Computed values

Compound	Case	Theory	Remark	Isotropic ⁹¹Zr hyperfine coupling a [MHz]
monoclinic zirconium oxide	Ti-for-Zr substitution complexed with an O vacancy defect, charge -1, spin 1/2, on the O site with 3 Zr at a mean 2.09 Å, about C1 symmetry, nucleus: Zr with 6 O at 2.04 to 2.29 Å, 3.36 Å from the atom with the most spin	PBEsol on HSE06 geometries	hardly checked against measurements for such a metal; the isotropic part is numerically unsure by about 3 MHz; the isotropic part lacks core polarization	9.85